DFT results

We ran r²SCAN on an O atom (bonded to 1 Ga and 2 Zn; 3.28 Å from the defect) at an O vacancy holding one H (charge +1; as H on metal; the missing O was bonded to 4 Zn; nearest metals Zn at 1.8 Å, Zn at 1.9 Å, Zn at 1.9 Å, Zn at 2.7 Å and Ga at 3.8 Å) in amorphous oxide of Ga and Zn in the atomic ratio 1:5 (remark: such values missed their lab check; a learned potential made the glass) and found that its ¹⁷O NMR quadrupolar coupling parameter C_Q is 4.26 MHz and its quadrupole asymmetry parameter η is 0.77.

When regular O site near the interface between amorphous InGaZnO4 and amorphous Al2O3 on top of it (1.2 Å into the amorphous Al2O3 from interface 1, total charge +1, reaction: O-H → H on another O, sought towards the channel's middle) is calculated with HISS (remark: one path at one site in one model; not checked against measurements), the E_a (forward) is 0.37 eV.